{"compound": "(100)-oriented intermetallic BaCaZnBi₂ surface", "space_group": "Cmc2₁", "system": "slab thickness = 4.8 Å", "method": "LDA", "remark": "doubtful: it includes the strain energy of another functional's geometry", "surface energy [J/m²]": 0.77}
{"compound": "CaC6", "space_group": "R-3m", "system": "(10-10) surface, 5.0 Å film", "method": "PET-MAD-S 1.6 (machine-learned potential)", "surface energy [J/m²]": 2.48}